First-principles data

| compound | symmetry | system | functional | remark | result |
|---|---|---|---|---|---|
| Ge vacancy near the SiO₂/strained Si₀.₇₅Ge₀.₂₅(001) interface (in-plane lattice parameter of Si) | - | 6.3 Å into the Si0.75Ge0.25 from interface 1, at a site bonded to 1 Ge + 3 Si, Fermi level at the VBM of Si0.75Ge0.25, against Ge | r2SCAN meta-GGA | one site in one model; a nearby site is lower; a lower state of another sort isn't counted; not checked against measurements | E_form(q = +1) 3.93 eV |
| C | Fd-3m, #227 | As(C), net spin moment: 0 μB for charge +1, 1 μB for charge 0 | r2SCAN meta-GGA | depends on the cell's size; such values missed their lab check | energy released on relaxing charge state +1 from the equilibrium geometry of charge state 0 to its own 0.06 eV; Huang–Rhys factor on the q = +1 potential energy surface, starting from the q = 0 structure 1.0; effective phonon energy at charge +1, +1/0 configuration coordinate 63 meV; energy released on relaxing charge state 0 from the equilibrium geometry of charge state +1 to its own 0.04 eV; Huang–Rhys factor on the q = 0 potential energy surface, starting from the q = +1 structure 0.76; effective phonon energy at charge 0, +1/0 configuration coordinate 50 meV |
| the gas-phase reaction CH3CH2OH + SiH(OSiH3)3 → H2 + Si(OSiH3)3(OCH2CH3) | - | second reactant: a molecular model of a hydride; surface modeled: silica | ωB97X-D3(BJ) | - | activation entropy at 298 K and 1 bar relative to the separated reactants on the singlet surface -189.2 J/(mol K); ΔE_ZPE (singlet TS minus separated reactants) -4.5 kJ mol⁻¹ |
| oxygen vacancy in amorphous indium–gallium–zinc oxide (In:Ga:Zn atomic ratio 3:2:1) | - | sample #4, 174 atoms | HSE06 (relaxed in HSE06) + transition-state theory with r²SCAN prefactors | a learned potential made the glass; not checked against measurements; corrected for the glass's own relaxation; a lower path may be missing | effective activation energy of defect diffusion, charge state +2, 100 to 400 °C 1.60 eV; common logarithm of the pre-exponential diffusion constant D₀ in cm² s⁻¹, charge state +2, 100 to 400 °C -1.0 |
| W on the Si site at the (113) twin boundary in C54 TiSi₂ | - | substituting on the most compressed Si site, one solute atom per 0.72 nm², with a the shortest axis and c the longest | r2SCAN meta-GGA | not checked against measurements | ΔE_seg from a substitutional site in bulk TiSi₂ (negative = attractive) -0.35 eV |
| the gas-phase reaction H2O + Si(NH2)4 → NH3 + Si(OH)(NH2)3 | - | second reactant: a molecular model of an amino group; surface modeled: silicon nitride | r²SCAN-D4//ωB97X-D3(BJ) | not checked against measurements | Δ_rH(298 K) -46.7 kJ mol⁻¹ |
| alpha-Al₂O₃ | R-3c, #167 | Cᵢ, charge +3, spin 1/2, about C1 symmetry, nucleus: O with 1 C at 1.38 Å and 3 Al at 1.98 to 2.17 Å, 1.38 Å from the atom with the most spin | PBEsol on HSE06 geometries | a lower, rearranged state exists | a_iso(¹⁷O) -18.4 MHz; ¹⁷O dipolar hyperfine coupling T (A∥ = a_iso + 2T) -11.8 MHz; ¹⁷O quadrupolar coupling constant C_Q -7.35 MHz; net unpaired spin inside the atomic Voronoi polyhedron 0.064 electrons |
| TiN(111) with a monolayer of O occupying the next N sites and an H:O ratio of 1:3 in that layer, versus amorphous SiO₂ with 4.1 OH per nm² | - | initial uptake of tricarbonyl(trimethylenemethane)ruthenium after the inhibitor butylphosphonic acid (100 Pa; a full layer wherever it stays), under 10 Pa of precursor | transition-state theory on r²SCAN+rVV10 (no better than guessing on published processes) | this method missed its lab check on sticking probabilities; first steps on ideal surfaces, not a film's selectivity; one patch of a glass that a learned potential made; the limits are for a further step that takes 1 s or no time; the reference surface relaxed to a lower form; the slab has a lower form; this approach missed its lab check on selectivity; uptake on SiO2 may be too high; uptake on oxidised TiN is rough | lower bound on log₁₀(r_TiN,ox/r_SiO₂) for oxidized TiN at 350 °C 2.4; upper limit of the base-10 logarithm of the uptake rate on oxidised TiN relative to SiO₂ at 350 °C 3.9 |
| 4H-SiC | - | Ptᵢ | HSE06 hybrid DFT | a lower state may be missing; a further charge may be stable; this method missed its lab check | highest stable charge state 2 e; lowest stable charge state 0.00 e |
| Σ21 (541)[-111] symmetric tilt grain boundary in bcc Fe | - | - | r2SCAN meta-GGA | this method missed its lab check; r2SCAN probably overstates its magnetism | GB energy 1.222 J/m²; GB excess volume per unit area 0.17 Å |
| bare W(110) surface versus an amorphous Si₃N₄ surface with 4.3 NH₂ per nm² and 4.3 NH per nm² | - | initial uptake of tetraisopropoxohafnium after the inhibitor acetylacetone (enol) (100 Pa; a layer with a one-molecule gap in each cell wherever it stays), under 10 Pa of precursor | transition-state theory on optB88-vdW//r²SCAN+rVV10 (no better than guessing on published processes) | r2SCAN+rVV10 missed its lab check on sticking probabilities; first steps on ideal surfaces, not a film's selectivity; one patch of a glass that a learned potential made; the limits are for a further step that takes 1 s or no time; the slab has a lower form; this approach missed its lab check on selectivity; uptake on W(110) is rough | lower bound on log10 of the ratio of uptake rates, W(110) to Si₃N₄, at 150 °C 19.3; lower bound on log10 of the ratio of uptake rates, W(110) to Si₃N₄, at 250 °C 13.2; lower bound on log10 of the ratio of uptake rates, W(110) to Si₃N₄, at 350 °C 9.1; upper bound of log_10(r_W(110)/r_Si₃N₄), r = uptake rate, at 150 °C 24.3; upper bound of log_10(r_W(110)/r_Si₃N₄), r = uptake rate, at 250 °C 21.6; upper bound of log_10(r_W(110)/r_Si₃N₄), r = uptake rate, at 350 °C 19.6 |
| bare Ru(0001) | - | C atom (bonded to H and 2 C, and to Ru of the surface; one of 2 alike) of intact adsorbed Mo(C6H6)2, coverage 0.99 per nm² | r²SCAN on r²SCAN+rVV10 geometries | partly dissociated, with a bond stretched by over 18%; at best metastable, as a reacted form is lower | Bader charge on C in the ground state -0.12 e; Bader atomic charge q(C) in the core-hole final state, hole charge counted -1.19 e; Bader electrons gained by the adsorbate upon core-hole creation (overestimates the charge transfer) 0.91; peak-to-peak variation of the initial-state carbon 1s shift among like atoms 0.34 eV |